Computed values

[PBE0-D3(BJ)//ωB97X-D3(BJ)] gaseous P(NH2)2, name: diamidophosphorus (remark: not checked against measurements): vertical ionization energy = 6.87 eV, adiabatic ionization energy = 6.11 eV, adiabatic electron affinity = 0.20 eV, anion vertical detachment energy = 0.63 eV